crystal & system & functional & remark & result \\
\hline
monoclinic (P21/c) Hf0.5Zr0.5O2 with Si on 6.25% of the cation sites & clamped to the polar phase's (111) plane at -2% biaxial strain, in its own lowest orientation, one quasi-random Hf15Zr15Si2O64 cell & PBEsol & not checked against measurements; the monoclinic phase is strongly distorted & shortest edge length of the pseudo-cubic unit cell 5.011 Å; intermediate pseudo-cubic cell parameter 5.140 Å; long-axis lattice parameter of the pseudocubic cell 5.355 Å \\
hydroxylated monoclinic HfO2(-111), with 2.3 terminal OH and 2.3 bridging OH per nm² & reaction O-H* + MoF6 → O-MoF5* + HF (first ligand exchange), 1.31 nm² cell & ωB97M-V//r2SCAN+rVV10 & not checked against measurements; other bonds change too & adsorption energy of the reactant before it reacts (negative values mean binding) -2.84 eV; reaction energy ΔE, separated reactants → separated products -3.03 eV; energy of reaction from isolated reactants to adsorbed products, before any product desorbs -2.62 eV \\
thermal ALD cycle Ni(CH$_{2}$CHCH$_{2}$)$_{2}$ → purge → SiCl$_{4}$ → purge → H$_{2}$ → purge for NiSi$_{2}$ on the Si-terminated (111) surface of NiSi$_{2}$ & doses: 10 Pa for 2 s then 100 Pa for 10 s then 100 Pa for 10 s, with 5 s purges & a mean-field microkinetic model on rev-vdW-DF2 (worse than guessing on published processes) & this model missed its lab check; growth from the precursor alone may be false; the model has no sink for the precursor's carbon, so any that stays limits growth; saturation is unsure, as dense layers rebuild the surface; no growth of NiSi2, with solid C favoured; that may be false, as this functional puts deposition too far uphill; not yet steady & net number of Ni atoms deposited per unit area per cycle at 100 °C 0.053 atoms/nm²; net number of Si atoms deposited per unit area per cycle at 100 °C 0.026 atoms/nm²; net number of Ni atoms deposited per unit area per cycle at 200 °C 0.028 atoms/nm²; net number of Si atoms deposited per unit area per cycle at 200 °C 0.00 atoms/nm² \\
isolated neutral Sc–Xe atom pair & lowest electronic state found, spin-unrestricted & scalar-relativistic r2SCAN & - & net number of unpaired electrons at 1.4 Å 3; net number of unpaired electrons at 1.5 Å 1; net number of unpaired electrons at 1.6 Å 1; net number of unpaired electrons at 1.8 Å 1; net number of unpaired electrons at 2 Å 1 \\